Calculations on La2Y3GaSe4 (space group Cm) with r2SCAN (remark: doubtful: it includes the strain energy of another functional's geometry) yield an energy relative to the composition-weighted average of La5GaSe4 and Y5GaSe4 in their I4/m forms of 21.99 meV atom⁻¹.
With PBEsol, we obtain for CaYSe2 (space group P4/mmm) a density of states N(E) averaged over approximately E_F ± 0.4 eV of 0.305 states/eV per atom, a polycrystalline shear modulus in the Voigt-Reuss-Hill approximation of 43.17 GPa, an aggregate Young's modulus Y (VRH) of 107.4 GPa, an elastic stiffness constant C11 of 123.2 GPa, an elastic stiffness constant C12 of 70.69 GPa and an elastic stiffness constant C13 of 16.94 GPa.
Calculations on a neutral missing Al atom (next to 4 Sb) in GaAlAsSb (space group P-4m2) (32-atom cell) with r2SCAN yield a mean outward displacement of first-shell atoms from the defect site of -0.309 angstrom and a greatest distance moved by any host atom of 0.311 angstrom.
With r2SCAN, we obtain for Pt4Bi3SbSe4 (space group Cm) (remark: doubtful: the average over energy may be far from the value at the Fermi level itself, and can even change the other way) a density of states N(E) averaged over approximately E_F ± 0.4 eV of 0.411 states/eV per atom.
With HSE03, we obtain for the (001) surface of Mo3Pd2N (space group P4132) (5.1 Å film) a theoretical E_g of 0.00 eV.
Calculations on Sb substituting for Te in Ge7S2Se4Te (space group R3m) (1 in 4) with r2SCAN yield a theoretical electronic gap between occupied and empty levels of 0.000 eV.
Calculations on Hf2Pt8AlNi5 (space group Cm) (middle pair) with PBEsol yield a density of states N(E) averaged over approximately E_F ± 0.4 eV of 1.004 states/eV per atom, a spin polarization near E_F of -11.72 %, a total magnetization of the cell of 1.729 μ_B and a max. atomic spin moment m_s of 0.331 μ_B.
With vdW-DF-cx, we obtain for a (110) slab of WRu2Al (space group Fm-3m) (6.4 Å film) a WF of 4.88 eV.
With SG4, we obtain for MgPd5AlGa (space group Fmm2) a density of states N(E) averaged over approximately E_F ± 0.4 eV of 0.352 states/eV per atom and an energy relative to the composition-weighted average of MgPd5Al2 and MgPd5Ga2 in their I4/mmm forms of -1.068 meV atom⁻¹.
Calculations on a sheet of ZrSnSe4 (space group Cmc2_1) (1 layer) with GW (G0W0 from r2SCAN) yield a theoretical min. direct gap of 2.127 eV.
With PBEsol, we obtain for a neutral As-on-B antisite defect (site 2 of 4) in Ga2B4As3Sb3 (space group P3m1) (36-atom cell) (remark: doubtful) a total magnetization of the cell of 0.155 μ_B and a max. atomic spin moment m_s of 0.008 μ_B.
With HSE06, we obtain for a (10-10) slab of TaAs (space group P6_3/mmc) (17.3 Å film) (remark: doubtful: it includes the strain energy of another functional's geometry) an E_surf of 1.74 J m⁻².
Calculations on Ga5Ge (space group Cmmm) with HISS yield a theoretical E_g of 0.00 eV.
Calculations on Hg substituting for In (12-fold site) in In2Au2Sn3 (space group I4mm) (1 in 10) with MS-B86bl yield a density of states N(E) averaged over approximately E_F ± 0.4 eV of 0.392 states/eV per atom.
With HSE06, we obtain for a (100) film of WIr3 (about 9 Å thick ({0001} on the underlying hexagonal axes), with Co for the outermost Ir) a net magnetic moment μ of 0.58 μB per atom.
With optB88-vdW, we obtain for Al substituting for Ge in Hf4SnGe (space group P4/mcc) (25% Al) a density of states N(E) averaged over approximately E_F ± 0.4 eV of 0.523 states/eV per atom.
With HSE06, we obtain for Al substituting for Pt in Ca3Pt2Ga4 (space group C2/m) (1 in 6) a ΔE_sub of 1.75 eV.
With r2SCAN, we obtain for SmAgPb (space group P6_3mc) a net magnetic moment μ of 1.91 μB per atom.
Calculations on Pb substituting for Pd (site 3 of 4) in Pd2BiO4 (space group P-1) (1 in 8) with HSE06 yield a density of states N(E) averaged over approximately E_F ± 0.4 eV of 0.010 states/eV per atom.
Calculations on Ni substituting for Pd in CaPdPtGe2 (space group I-4m2) (1 in 5) with SevenNet-0 (machine-learned potential) yield a ΔE_sub of 0.27 eV.
Calculations on Rh substituting for Si in ZnSiO3 ilmenite (1 in 8) with r2SCAN yield a total magnetization of the cell of 1 μ_B and a max. atomic spin moment m_s of 0.505 μ_B.
With SevenNet-0 (machine-learned potential), we obtain for a (11-20) slab of ordered Ga0.75Al0.25As (space group P3m1) (6.0 Å film) an E_surf of 0.50 J m⁻².
With HSE06, we obtain for Nb substituting for Sc in L12 ScIr3 (space group Pm-3m) (1 in 8) a ΔE_sub of -0.51 eV.
Calculations on Cd substituting for Na in CsRbNa2S2 (space group P4mm) (1 in 8) with PBEsol yield a ΔE_sub of 1.89 eV.
Calculations on SrPdIn (space group P31m) with MS-PBEl yield a density of states N(E) averaged over approximately E_F ± 0.4 eV of 0.535 states/eV per atom.
With PBEsol, we obtain for Si substituting for I in CsIO3 (space group R3m) (under -1.6% of biaxial strain in the (0001) plane, 25% Si) a lattice constant a of 6.409 angstrom, a lattice constant c of 8.113 angstrom, a ⟨d_NN⟩ (dopant site, 3-fold coordination) of 1.583 angstrom and a relative variation of the volume per atom of 0.614 %.
With r2SCAN, we obtain for Nb2V3Tl (space group Amm2) a ρ of 9.135 g/cm^3, a mean nearest-neighbour distance of 2.589 angstrom, a lattice constant a of 3.273 angstrom, a unit-cell edge length b of 4.680 angstrom, a lattice constant c of 12.89 angstrom and a mean nearest-neighbour (NN) distance of vanadium for a coordination number of 2 of 2.495 angstrom.
With LAK, we obtain for Zr substituting for Ba in SrSi2-type BaSi2 (1 in 8) (remark: doubtful: it includes the strain energy of another functional's geometry) a ΔE_sub of 2.07 eV.
Calculations on a (110) slab of Ta3W4Cr (space group P4/mmm) (11.1 Å film) with LDA yield a theoretical E_g of 0.00 eV.
Calculations on a (010) slab of double perovskite Sr2YTaO6 (5.9 Å film) with r2SCAN+D3(BJ)-ATM yield an ionization potential of 5.15 eV.
With SevenNet-0 (machine-learned potential), we obtain for a neutral Li-on-Ti antisite defect in 3R-LiTiS2 (space group R-3m) (52-atom cell, from the pure elements) a formation energy E_f of 0.92 eV.
Calculations on Fe substituting for Ga (site 2 of 5) in Ga5Al3N7P (space group P3m1) (20% Fe) with LDA yield a theoretical electronic gap between occupied and empty levels of 0.000 eV.